First-principles data

[DFT (r2SCAN)] tetrataenite (FeNi), (1 1 0)-oriented surface, film thickness 5.2 Å: vacuum work function = 4.68 eV
[DFT (r2SCAN)] In2Te (C2/m), (110) surface, 8.2 Å film: electron affinity (EA) = 4.20 eV
[DFT-PBEsol] Sc2SbS (R-3m), (10-10) surface, 9.9 Å film: γ_surf = 1.20 J m-2
[hybrid DFT (HSE06)] EuHg3, (0001) film, about 8 Å thick, with Y for the outermost Eu: calculated VBM–CBM gap = 0.00 eV
[r²SCAN+D3(BJ)] orthorhombic ZrIBr2 (Amm2, no. 38): a-axis length = 6.362 Å, lattice parameter b = 12.52 Å, unit cell dimension c = 6.921 Å
[DFT (LDA)] NbNi8, film with its surfaces parallel to the (100) planes, approximately 11 Å thick, {110} in cubic notation, with palladium replacing the outermost nickel: calculated VBM–CBM gap = 0.00 eV
[DFT (r2SCAN)] tetragonal ordered Mg0.8Zn0.2Se (I-4m2, no. 119), (1 0 0)-oriented surface, film thickness 4.1 Å: γ_surf = 0.43 J m-2
[DFT-PBEsol] monoclinic MgZnGaPN4 (Pc, no. 7): directionally averaged hole effective mass (harmonic mean) = 1.269 m_e, VRH shear modulus G = 93.48 GPa, Young's modulus E in the Hill approximation = 238.7 GPa, maximum zone-centre vibrational frequency of the computational cell = 909.8 cm-1, formation energy referenced to the Pmn21 phases of Mg2GaPN4 and Zn2GaPN4 = -5.774 meV per atom, ν_VRH = 0.277
[DFT (r2SCAN)] tetragonal LaNiGeN (P4/nmm, no. 129): a-axis length = 3.852 Å, unit cell dimension c = 8.638 Å, ρ_calc = 7.364 g/cm^3, average nearest-neighbor distance = 2.149 Å, minimum interatomic distance = 1.922 Å
[HSEsol+SOC] tetragonal CuSn4 (P4/nbm, no. 125), (1 0 0)-oriented surface, film thickness 12.6 Å: calculated VBM–CBM gap = 0.00 eV
[DFT-PBEsol] CsReF8 (P4/nmm), Rb substituting for Cs, 1 in 4: substitution energy E_sub = 0.18 eV
[hybrid DFT (HSE06)] tetragonal RhPd5 (P4/mmm, no. 123), (1 0 1)-oriented surface, film thickness 5.3 Å: calculated VBM–CBM gap = 0.00 eV
[DFT-PBEsol] orthorhombic iron disilicide, tantalum replacing iron (site 2 of 2), site fraction 1/16: calculated largest eigenvalue gap in the neighborhood of the Fermi level = 0.420 eV, calculated gap between the highest occupied and lowest unoccupied levels = 0.036 eV [experiment: undoped FeSi2 (Cmce): band gap = 0.87 eV (direct, optical absorption)]
[GAM] rhombohedral Ti3Nb2Al2 (R-3m, no. 166), (0001)-oriented surface, film thickness 20.0 Å: γ_surf = 3.04 J m-2
[r²SCAN+D4] RbGaSbH (P3m1), (11-20) surface, 4.4 Å film (remark: doubtful: it includes the strain energy of another functional's geometry): γ_surf = 0.41 J m-2
[hybrid DFT (HSE06)] orthorhombic ordered CdSe0.5Te0.5 (Pmm2, no. 25): calculated largest eigenvalue gap in the neighborhood of the Fermi level = 1.307 eV, calculated gap between the highest occupied and lowest unoccupied levels = 1.307 eV